Computed values

- KIn4Cl5 (P-1): r2SCAN+rVV10 total magnetic moment per atom 0.00 μ_B/atom
- tetragonal LiAgAl2Se4 (I-4): r2SCAN total magnetic moment per atom 0.00 μ_B/atom
- trigonal Ag2Au4S3 (P-3m1): r2SCAN+rVV10 total magnetic moment per atom 0.00 μ_B/atom
- orthorhombic Cs3FeO4 (Pnma): r2SCAN+U (remark: the magnetic order is undecided) total magnetic moment per atom 0.00 μ_B/atom
- tetragonal ordered In0.8Ga0.2P (I-4): r2SCAN total magnetic moment per atom 0.00 μ_B/atom
- tetragonal CeGdAs (I4/mmm): r2SCAN total magnetic moment per atom 2.28 μ_B/atom
- BiTeI (P3m1): r2SCAN+D4 total magnetic moment per atom 0.00 μ_B/atom
- MgV2Te2Se (Ama2): r2SCAN+rVV10 total magnetic moment per atom 0.00 μ_B/atom
- tetragonal Ba3HfS5 (I4/mcm): PBE total magnetic moment per atom 0.00 μ_B/atom
- cubic KTaF6 (Fm-3m): r2SCAN total magnetic moment per atom 0.00 μ_B/atom
- hexagonal Mn3Sb2As (P63/mmc): r2SCAN total magnetic moment per atom 1.87 μ_B/atom
- monoclinic KBaLu3O6 (C2): r2SCAN total magnetic moment per atom 0.00 μ_B/atom
- gamma′-Ni3Al (Pm-3m): r2SCAN total magnetic moment per atom 0.23 μ_B/atom [lab value: saturation moment per atom = 0.0563 μB (magnetization measurement)]
- monoclinic Cs4AsI (P21/m): r2SCAN total magnetic moment per atom 0.00 μ_B/atom
- orthorhombic NaN3 (Pnnm): HSE06 total magnetic moment per atom 0.00 μ_B/atom
- brannerite-type CuV2O6 (C2/m): r2SCAN+U+rVV10 total magnetic moment per atom 0.00 μ_B/atom
- tetragonal Lu2Pt2Sn (P42/mnm): r2SCAN total magnetic moment per atom 0.00 μ_B/atom
- monoclinic Na2CrO2 (P21/m): r2SCAN total magnetic moment per atom 0.09 μ_B/atom
- monoclinic CoFeO2(OH)2 (P21/c): r2SCAN+U total magnetic moment per atom 0.00 μ_B/atom
- CdPtSn2O6 (Cmmm): HSE06 total magnetic moment per atom 0.00 μ_B/atom
- orthorhombic RhSb (Pnma): PBE total magnetic moment per atom 0.00 μ_B/atom
- hexagonal Cs3NaPb8O18 (P63/mmc): r2SCAN+rVV10 total magnetic moment per atom 0.00 μ_B/atom
- Na3CuSe2 (P42/mcm): r2SCAN+rVV10 total magnetic moment per atom 0.00 μ_B/atom
- TiSI (Pmmn): r2SCAN+rVV10 total magnetic moment per atom 0.00 μ_B/atom
- monoclinic Li3AgC4 (C2/m): r2SCAN total magnetic moment per atom 0.00 μ_B/atom
- ZnCoMnTe3 (Imm2): r2SCAN total magnetic moment per atom 0.00 μ_B/atom
- monoclinic TlHgO (C2/m): r2SCAN+rVV10 total magnetic moment per atom 0.00 μ_B/atom
- Rb2K2O(O2) (Cmmm): r2SCAN total magnetic moment per atom 0.00 μ_B/atom
- rhombohedral CaUIr2 (R-3m): PBE total magnetic moment per atom 0.13 μ_B/atom
- orthorhombic Ag2SrSnS4 (I222): HSE06 total magnetic moment per atom 0.00 μ_B/atom
- tetragonal KBiCu2O4 (P4/mmm): r2SCAN+rVV10 total magnetic moment per atom 0.00 μ_B/atom
- rhombohedral Os2WMo2Cl15 (R32): r2SCAN+U+rVV10 (remark: the magnetic order is undecided) total magnetic moment per atom 0.15 μ_B/atom